Calculated properties

r2SCAN meta-GGA run on Ba₂FeRuO₆ (Fm3̄m, No. 225) finished: average iron spin moment with its induced spin polarisation included = 4.66 Bohr magnetons, average ruthenium spin moment with its induced spin polarisation included = 2.82 Bohr magnetons